Simulation summary

According to PBEsol, Mo_Au in A15 AuTi3 (1-in-8 replacement) has a DOS within ~0.4 eV of EF of 1.194 states/eV per atom.
According to HSEsol, Cu_Rh in Rh3Ti (space group Pm-3m, no. 221) (with 4.17% copper) has a DOS within ~0.4 eV of EF of 0.529 states/eV per atom.
According to HSEsol, Pt substituting for Co (next to 6 Fe and 2 Mn) in MnFe5Co6 (space group C2/m) (1 in 12) has a DOS within ~0.4 eV of EF of 0.141 states/eV per atom, a spin polarisation near the Fermi level of 68.97 %, a net spin magnetisation per cell of 58.89 Bohr magnetons and a maximum spin magnetic moment on a single atom of 3.696 Bohr magnetons.
According to r2SCAN, Hg_Ga in GaZn3Ni3 (space group R-3m, no. 166) (1-in-4 replacement) has a DOS within ~0.4 eV of EF of 0.426 states/eV per atom.
At the HSE06 level, neutral v_Ni in NiPt3Zr2Si4 (space group P-4m2, no. 115) (40-atom simulation cell) (remark: doubtful: the average over energy may be far from the value at the Fermi level itself, and can even change the other way) shows a DOS within ~0.4 eV of EF of 0.273 states/eV per atom.
According to r2SCAN, neutral Ta_Hf (site 3 of 3) in TaZr2Hf3N6 (space group P3m1, no. 156) (48-atom simulation cell) has a DOS within ~0.4 eV of EF of 0.268 states/eV per atom.
At the rVV10 level, S_Se in Sc2Se (space group P6_3/mmc, no. 194) (1-in-8 replacement) shows a DOS within ~0.4 eV of EF of 1.331 states/eV per atom.
According to HSE06, neutral v_Ge (site 2 of 3) in SnGe7 (space group R3, no. 146) (32-atom simulation cell) has a DOS within ~0.4 eV of EF of 0.200 states/eV per atom.
At the PBEsol level, neutral v_Mg in CeMg (space group Pm-3m, no. 221) (32-atom simulation cell) (remark: doubtful) shows a DOS within ~0.4 eV of EF of 5.194 states/eV per atom.
According to WC, Mo substituting for Cu in LaCuO3 (space group R-3c) (1 in 8) has a DOS within ~0.4 eV of EF of 0.271 states/eV per atom.
At the r2SCAN+rVV10 level, Bi_Sn (site 2 of 4) in Sn2S3Te (space group Pm, no. 6) (1-in-8 replacement) shows a DOS within ~0.4 eV of EF of 0.194 states/eV per atom.
According to BLYP, neutral v_Zn (next to 4 Al and 8 Zn) in AlZn7 (space group C2/m, no. 12) (32-atom simulation cell) has a DOS within ~0.4 eV of EF of 0.326 states/eV per atom.